Computed values

formula	space group	case	method	remark	result
Sc2NiAs	Amm2, orthorhombic	-	DFT-r2SCAN	-	density of states N(E) averaged over approximately EF ± 0.2 eV 0.517 states/eV per atom; mean Fermi velocity ⟨vF⟩ 3.081 10⁵ m/s
VSi2O6	C2/c	(001) surface, 10.0 Å film	DFT-r2SCAN	-	net spin moment 0.11 μB per atom
2H-molybdenum disulfide	P6_3/mmc, hexagonal	Cu at the Mo position, 25% Cu	DD-PBE0	doubtful	net spin magnetic moment per cell 0.276 μ_B; max. atomic spin moment ms 0.071 μ_B
Sn2HgBi2 (100) surface	P4/mbm, tetragonal	8.6 Å film	DFT-HSE06	-	calculated energy gap 0.00 eV
Zr6Ti12O	R-3m	neutral Zr vacancy, 38-atom cell, from the pure elements	DFT-r2SCAN	-	defect formation energy 2.46 eV
HfZr2Ti2N5 (010) surface	Immm, orthorhombic	8.9 Å film	DFT-HSE06	-	work function Φ 2.17 eV
MoSi2-type OsAl2 (001) surface	-	4.1 Å film	DFT-r2SCAN	-	mean NN distance 2.596 Å; slab thickness between the outermost nuclei 2.653 Å; minimum interatomic distance 2.596 Å
Ti3GaAl2	C2/m, monoclinic	-	SevenNet-0 (machine-learned potential)	-	softest optical mode frequency at q = 0 (negative if unstable) 118.2 cm^-1
FePd3Au (001) surface	C2/c, monoclinic	4.5 Å film	DFT-PBEsol	-	E_surf 1.57 J/m2
HfTiIrAl8	I4/mmm	-	PBEsol+D3(BJ)-ATM	-	density of states N(E) averaged over approximately EF ± 0.4 eV 0.416 states/eV per atom; Hf2IrAl8–Ti2IrAl8 mixing energy (P4/mmm endmembers as reference) 4.946 meV/atom
PtNi2Te3Se3	R3, rhombohedral	-	SOGGA11	-	calculated energy gap 0.00 eV
Co8Si	I4/mmm	(110) surface, 20.8 Å film	DFT-r2SCAN	-	E_surf 2.48 J/m2
La4Al3O10	I4/mmm, tetragonal	C at the O position (site 3 of 4), 5% C	DFT (LDA)	-	density of states N(E) averaged over approximately EF ± 0.4 eV 0.037 states/eV per atom
Ga2Si2O7 (110) surface	C2/m, monoclinic	14.5 Å film	DFT-r2SCAN	-	electron affinity 4.39 eV
FrCsMn2Br6	P-6m2, hexagonal	-	DFT-HSE06	not the ground state	max. atomic spin moment ms 4.619 μ_B
LaIrSiN	P4/nmm	Sb substituting for Ir, 1 in 8	DFT-HSE06	-	density of states N(E) averaged over approximately EF ± 0.4 eV 0.235 states/eV per atom
P4SeS5	P1, triclinic	-	r2SCAN+D3(BJ)	-	calculated energy gap 2.35 eV
Sn6GaBi	P4/mmm, tetragonal	-	GAM	-	R(589 nm) 89.74 %; 589 nm refractive index 1.395; imaginary part of the refractive index at 589 nm 6.975; 193 nm refractive index 0.144; imaginary part of the refractive index at 193 nm 2.134
Fe3O4	Amm2	B substituting for Fe (site 1 of 2), 1 in 18	DFT-r2SCAN	-	energy of substitution 0.29 eV
1T-niobium disulfide	-	Si at the S position, 2.78% Si	r2SCAN+D3(BJ)	doubtful: the cells may differ in a second way, such as a distortion that only some of them made, so their differences needn't come from the stated change	density of states N(E) averaged over approximately EF ± 0.4 eV 0.448 states/eV per atom
Nb2CN	Cmc2_1, orthorhombic	neutral Nb vacancy, 32-atom cell, from the pure elements	r2SCAN+SOC	doubtful: it includes the strain energy of another functional's geometry	defect formation energy 4.23 eV
FeAsSe (010) surface	P2_1/c, monoclinic	11.6 Å film	r2SCAN+rVV10	-	ionization potential 4.83 eV
GeSH2	Cm, monoclinic	neutral S antisite on the Ge site, 36-atom cell, from the pure elements	DFT-r2SCAN	doubtful: it includes the strain energy of another functional's geometry	defect formation energy 2.29 eV
PtSe2Br2	C2/m, monoclinic	2D slab, 2 layers	evGW0@r2SCAN	-	calculated energy gap 1.85 eV
MnAlSi	Pnma, orthorhombic	neutral Si antisite on the Mn site, 24-atom cell	DFT (LDA)	doubtful: the moment doesn't fit the electron count, so bands are partly filled on this k-mesh	net spin magnetic moment per cell 1.879 μ_B; max. atomic spin moment ms 0.579 μ_B
Ca2NbPt3Ge4	P-4m2	neutral H interstitial, 30-atom cell, from the pure elements	DFT-PBEsol	-	defect formation energy 0.10 eV
KLiZnTe2 (100) surface	C2/m, monoclinic	6.0 Å film	DFT-PBEsol	-	ionization potential 3.80 eV
LaTaN2O (010) surface	Pbcm, orthorhombic	8.4 Å film	TM	-	ionization potential 5.15 eV
ilmenite-type MgGeO3	R-3	Ti substituting for Ge, 1 in 8	PBEsol+DMFT	-	long-time d-shell moment in the paramagnet (maximum over sites) 0.000 μ_B; largest instantaneous d-shell moment m_inst 1.150 μ_B
Ni2HfGe2	I4/mmm, tetragonal	-	SevenNet-0 (machine-learned potential)	-	Voigt–Reuss–Hill shear modulus 25.74 GPa; polycrystalline Young's modulus (Hill) 73.31 GPa; elastic modulus C11 170.7 GPa; elastic modulus C12 145.4 GPa; elastic modulus C13 156.3 GPa; elastic modulus C33 215.0 GPa
NaIrS2	P-3m1	(11-20) surface, 3.6 Å film	PET-OMat-S+D3(BJ) (machine-learned potential)	-	E_surf 1.08 J/m2
CoMoAs2	P6_3/mmc, hexagonal	-	OFR2	doubtful: it includes the strain energy of another functional's geometry	heat of formation -0.32 eV atom⁻¹